Calculated properties

1. HfZrS3Se (P3m1), +2.4% biaxial strain in the (0001) plane: GW (G₀W₀@PBE) theoretical Eg^dir 2.087 eV
2. GeSi2N4 (Pm), -2.4% biaxial strain in the (100) plane: LDA longest Si–neighbour distance in the first coordination sphere 1.747 Å, perpendicular strain ε⊥ along the (100) normal 1.876 %
3. KGdCo2O6 (P4/mmm, tetragonal), on the lattice of KScCo2O6: PBEsol DOS within ~0.2 eV of EF 0.634 states/eV per atom, DOS spin polarization near EF -46.08 %, largest on-site spin moment 6.782 μ_B
4. InAl2As2Bi (P3m1): LDA lowest ω_opt(Γ) (< 0 if imaginary) 27.11 cm⁻¹
5. ordered GeS1.25Se0.75 (P3m1, trigonal), +1.2% shear strain between [1-100] and [0001]: PBE+D3(BJ) DOS within ~0.4 eV of EF 0.184 states/eV per atom, strain energy per atom 0.101 meV per atom, shear stress σs 0.129 GPa
6. Li2AuAgCd4 (R3m, rhombohedral): PET-OMAD-S (machine-learned potential) bulk elastic modulus 63 GPa
7. ordered AlSe0.75S0.25 (P3m1, trigonal), +1.6% biaxial strain in the (0001) plane, other dimensions held: PBE+D3(BJ) lowest ω_opt(Γ) (< 0 if imaginary) 22.85 cm⁻¹, mean electronic dielectric constant ε∞ 6.435, long-wavelength index of refraction (isotropic average) 2.537
8. CaPt2Cd (Fm-3m): optB88-vdW (remark: doubtful) DOS within ~0.2 eV of EF 0.433 states/eV per atom
9. RhNiCu (I4mm, tetragonal): LDA DOS within ~0.2 eV of EF 1.634 states/eV per atom, ⟨vF⟩ 2.237 10⁵ m/s, DOS spin polarization near EF -16.60 %, largest on-site spin moment 0.397 μ_B
10. TaMo3N4 (P2/m, monoclinic): PET-OMAD-S (machine-learned potential) volume per atom 10.0 Å³ per atom
11. Ti2PSn (P63/mmc, hexagonal): PET-OMat-S (machine-learned potential) elastic stiffness constant C44 87.07 GPa, ν (Hill average) 0.294, longitudinal sound velocity vl (polycrystalline) 5.519 km/s, transverse sound velocity vt of the polycrystalline aggregate 2.983 km/s, elastic-constant Debye temperature TD 377.3 K
12. HoP (Fm-3m, cubic): LDA (remark: not the ground state; doubtful: the cells may be in different spin or electronic states, so their differences needn't come from the stated change) net magnetic moment μ 1.99 μ_B/atom